DFT results

## C15H14F2N2Si in P-1
r²SCAN+rVV10 results
effective mass of holes at 5° to the a-axis: 9.3 m_e
hole mass 8° off [01−1]: 14 m_e
hole mass 16° off [011]: 44 m_e

## BiCa2TlCl8 in No. 10
r²SCAN+rVV10 results
effective hole mass mh parallel to [10−1]: 0.78 m_e
b-axis hole effective mass: 1.6 m_e
hole mass 4° off [101]: 15 m_e

## cobalt pyrophosphate in No. 2
r²SCAN+U results
hole mass 25° off [11−1]: 5.4 m_e
hole mass 16° off [101]: 7.3 m_e
hole mass 6° off [1−1−1]: 16 m_e

## HoTbCF2 in No. 156
r²SCAN results
in-plane (ab) hole effective mass: 1.6 m_e
effective hole mass along the crystallographic c axis: 15 m_e

## Ag4LiCl5 in No. 156
r²SCAN+rVV10 results
in-plane (ab) hole effective mass: 4.7 m_e

## CoY7Cl12 in No. 148
r²SCAN+rVV10 results
in-plane (ab) hole effective mass: 1.8 m_e
effective hole mass along the crystallographic c axis: 4.4 m_e

## LaZnInSe3 in P21/m
r²SCAN+rVV10 results
effective hole mass mh parallel to [10−1]: 0.60 m_e
b-axis hole effective mass: 0.88 m_e
hole mass 14° off [101]: 3.3 m_e

## SnTlCsCl4 in No. 107
r²SCAN+rVV10 results
in-plane (ab) hole effective mass: 0.18 m_e

## Cu2Ba2TeSF2 in No. 99
r²SCAN results
in-plane (ab) hole effective mass: 0.60 m_e

## Al(NO3)3·6H2O in C2/c
r²SCAN+rVV10 results
hole mass 3° off [101]: 29 m_e

## SnHgSe in No. 160
r²SCAN+rVV10 results
in-plane (ab) hole effective mass: 0.99 m_e
effective hole mass along the crystallographic c axis: 0.52 m_e

## NpAgYS4 in No. 74
r²SCAN+rVV10 results
b-axis hole effective mass: 1.4 m_e
a-axis hole effective mass: 11 m_e
effective hole mass along the crystallographic c axis: 17 m_e

## potassium pentazolate in No. 62
r²SCAN results
effective hole mass along the crystallographic c axis: 4.9 m_e
b-axis hole effective mass: 5.5 m_e
a-axis hole effective mass: 9.4 m_e

## C3H5N3O8 in Cmc21
r²SCAN+rVV10 results
effective hole mass along the crystallographic c axis: 4.4 m_e

## NbCaNaO4 in No. 63
r²SCAN results
a-axis hole effective mass: 0.95 m_e
effective hole mass along the crystallographic c axis: 3.3 m_e
b-axis hole effective mass: 9.5 m_e

## Fe2MgLaO6 in No. 1
r²SCAN+U results
hole mass 4° off [110]: 0.34 m_e
hole mass 6° off [1−11]: 1.8 m_e
hole mass 4° off [1−1−1]: 2.2 m_e

## Li3YI6 in C2
r²SCAN+rVV10 results
hole mass 3° off [101]: 1.2 m_e
hole mass 3° off [10−1]: 1.5 m_e
b-axis hole effective mass: 1.8 m_e

## PH2F3 in No. 36
r²SCAN+rVV10 results
a-axis hole effective mass: 2.4 m_e
effective hole mass along the crystallographic c axis: 3.1 m_e
b-axis hole effective mass: 3.6 m_e

## rubidium tetrachlorocadmate in No. 139
r²SCAN+rVV10 results
in-plane (ab) hole effective mass: 0.93 m_e
effective hole mass along the crystallographic c axis: 27 m_e

## C10H13ClN4O5S2 in No. 2
r²SCAN+rVV10 results
hole mass 16° off [1−10]: 13 m_e
hole mass 8° off [111]: 43 m_e

## barium zinc pyrophosphate in No. 2
r²SCAN results
effective mass of holes at 27° to the a-axis: 4.6 m_e
mh* (27° from b*): 7.9 m_e
hole effective mass mh* at 6° from the (001) normal: 47 m_e

## InBiBa2Te5 in No. 36
r²SCAN+rVV10 results
effective hole mass along the crystallographic c axis: 0.42 m_e
a-axis hole effective mass: 0.47 m_e
b-axis hole effective mass: 22 m_e

## CuBiP2Se6 in No. 148
r²SCAN+rVV10 results
in-plane (ab) hole effective mass: 1.2 m_e
effective hole mass along the crystallographic c axis: 1.5 m_e

## KV3O12Se2 in No. 173
r²SCAN results
in-plane (ab) hole effective mass: 3.2 m_e